Calculated properties

[r2SCAN+rVV10//rev-vdW-DF2] reaction Mo((CH3)3CN)2Cl2(g) → Mo(s) + 2 CH3C(CH2)CH3(g) + N2(g) + 2 HCl(g) (remark: this method missed its lab check, putting depositions too far uphill): electronic reaction energy = 3.17 eV, reaction free energy with each gas at 1 bar (200 °C) = -0.09 eV, reaction free energy with each gas at 1 bar (300 °C) = -0.69 eV, reaction free energy with each gas at 1 bar (400 °C) = -1.28 eV
[optB88-vdW//rev-vdW-DF2] the reaction 1/2 [RuF5]2(g) + 5/3 SiH3CH3(g) → Ru(s) + 5/3 SiF3CH3(g) + 5/2 H2(g) (remark: this method missed its lab check, putting depositions too far uphill): electronic reaction energy = -10.17 eV, reaction free energy with each gas at 1 bar (200 °C) = -11.30 eV, reaction free energy with each gas at 1 bar (300 °C) = -11.52 eV, reaction free energy with each gas at 1 bar (400 °C) = -11.74 eV
[rev-vdW-DF2] reaction Rh(C2H4)2Cp(g) + 9 O2(g) → Rh(s) + 9 CO2(g) + 13/2 H2(g) (remark: this method missed its lab check, putting depositions too far uphill): electronic reaction energy = -36.20 eV, reaction free energy with each gas at 1 bar (200 °C) = -39.87 eV, reaction free energy with each gas at 1 bar (300 °C) = -40.45 eV, reaction free energy with each gas at 1 bar (400 °C) = -41.06 eV